{"compound": "an O vacancy with added N near the interface of amorphous HfO2 on amorphous In2O3", "system": "0.0 Å into the amorphous HfO2 from interface 1", "method": "hybrid DFT (HSE06)", "remark": "one site in one model; includes a wider rearrangement of the stack; this method missed its lab check", "defect level (+4/+3) above EV of a-In2O3 [eV]": 1.57, "defect level (+3/-1) above EV of a-In2O3 [eV]": 1.83}